Computed values

Calculations on Sc3ZnAl3Si2 in P-62m with DFT-HSE06 yield a density of states within about 0.4 eV of the Fermi level of 0.360 states/eV per atom.

Calculations on 6R-TaS2 with DFT (LDA) yield a density of states within about 0.4 eV of the Fermi level of 0.530 states/eV per atom.